Simulation summary

crystal	space group	method	volume [Å³ per atom]
Ge3Sn3Si2	Cm	GFN1-xTB (tight binding)	26.4